Within r2SCAN, CuZn2GaS4 (space group I-4) (temperature: 300) is found to have a r2SCAN-BTE phonon thermal conductivity at 300 K, maximised over all directions of 16.13 W m-1 K-1, an isotopically pure average lattice thermal conductivity at 300 K (r2SCAN, BTE) of 16.34 W m-1 K-1, a relative weight of four-phonon processes in the scattering of heat-conducting phonons at 300 K (r2SCAN Boltzmann transport) of 15 % and a phonon mean free path at 50% cumulative lattice thermal conductivity at 300 K (BTE, r2SCAN) of 275.4 nm.